First-principles data

One impact of a neutral 8 eV He atom on clean W(100) (incident along the normal, on a line that passes 0.19 Å from W 1.5 Å below the top and 0.21 Å from W 4.7 Å below the top, slab at 0 K, depths below the host's highest atom, negative above it) was studied in r2SCAN molecular dynamics (remark: one trajectory, not a mean), where its ΔE_pot at 87.5 fs equals 0.42 eV.
Within r2SCAN molecular dynamics, the recoil ejection of Cl from the surface of (100)-oriented Si (2×1 reconstruction, starting termination of one H per dimer atom, subsequent HCl uptake of 0.8 nm⁻²) (kick along the outward normal to the Cl atom, which has 1 Cl-Si bond to the surface and is outermost, 1.18 nm² cell at 0 K, one trajectory after a recoil of 5.014 eV) is found to have a ΔE_pot at 10.17 fs of 0.86 eV, a ΔE_pot at 22.44 fs of 2.00 eV, a ΔE_pot at 35.64 fs of 2.88 eV, a ΔE_pot at 53.24 fs of 3.65 eV and a ΔE_pot at 77.44 fs of 4.00 eV.